First-principles data

* CaNiSi2 [P63/mmc]: AM05 E_f -0.63 eV atom⁻¹
* Lu3ScS8 [P1]: vdW-DF2 calculated Eg (direct) 1.920 eV
* Ti2SiC [R3m, rhombohedral]: HSE06 hybrid DFT (remark: without LO-TO splitting) highest Γ-point phonon frequency 660 cm-1
* Sc4As3Se [Pm-3m, cubic]: r2SCAN meta-GGA E_f -1.72 eV atom⁻¹
* LaAgTe2 [P-421m, tetragonal], on the lattice of TbAgTe2: MACE-MPA-0+D3(BJ) (machine-learned potential) highest Gamma-point phonon wavenumber of the calculated cell 196.1 cm-1
* anhydrite (calcium sulfate), +0.8% uniaxial strain along [100]: DFT (PBEsol) min. optical phonon freq. at Γ (imag. as negative) 59.07 cm-1, directionally averaged lattice thermal conductivity κL at 300 K 4.753 W/(m K), average lattice thermal conductivity of the isotopically pure crystal at 300 K 4.795 W/(m K) [measured: unstrained CaSO4 (Cmcm): thermal conductivity 5.2 W/(m K) (273 K)]
* alpha-TiPt, -2% biaxial strain in the (001) plane: HSE06 hybrid DFT calculated band-gap energy 0.00 eV
* La3YO [Pm-3m, cubic], at 1 GPa: r2SCAN meta-GGA (remark: without LO-TO splitting) highest Γ-point phonon frequency 275 cm-1
* CsCuSe [Cmcm, orthorhombic]: MACE-MPA-0+D3(BJ) (machine-learned potential) arithmetic mean of the Voigt and Reuss shear moduli 6.73 GPa, VRH Young's modulus 17.91 GPa, isotropic Poisson ratio (VRH) 0.331, vL (polycrystal) 2.486 km s⁻¹, polycrystalline shear wave velocity 1.249 km s⁻¹, Debye temperature from elastic constants 127.1 K
* InGaAl2Sb4 [P-42m]: evGW0@r2SCAN calculated band-gap energy 1.04 eV
* Ca4Au4BiSb3 [P-43m, cubic]: DFT (PBEsol) isotropic Poisson ratio (VRH) 0.294, vL (polycrystal) 3.561 km s⁻¹, polycrystalline shear wave velocity 1.924 km s⁻¹, Debye temperature from elastic constants 217.2 K
* TiRuTe [F-43m, cubic]: PET-OMAD-S (machine-learned potential) mean atomic volume 18.7 Å^3/atom
* AuCu4In [F-43m, cubic]: DFT (PBEsol) calculated band-gap energy 0.00 eV
* Hf3TiPd2 [P4mm, tetragonal], -1.6% biaxial strain in the (001) plane: DFT (PBEsol) min. optical phonon freq. at Γ (imag. as negative) 66.41 cm-1
* InGa2P3 [Cmc21, orthorhombic], +2.4% biaxial strain in the (100) plane, other dimensions held: r2SCAN meta-GGA (remark: doubtful) static dielectric constant κ 12.4
* Sr6STeSe4 [C2/m, monoclinic], on the lattice of Ba6STeSe4: HSEsol calculated band-gap energy 2.89 eV